DFT results

Formula & Case & Functional & Remark & Electric quadrupole coupling constant C_Q of the O-17 nucleus [MHz] \\
\hline
amorphous InGaZnO$_4$ with a low mass density of 5.53 g cm⁻³ & O atom (bonded to 1 In and 2 Zn; 3.65 Å from the defect) at an O vacancy holding one H (charge +1; as H on metal; the missing O was bonded to 2 In, 1 Ga and 1 Zn; nearest metals Ga at 1.8 Å, In at 2.2 Å, In at 2.6 Å, Zn at 3.6 Å and Zn at 3.7 Å) & HSE06 on r2SCAN geometries & such values missed their lab check; a learned potential made the glass; includes a lasting rearrangement of the glass & 6.71 \\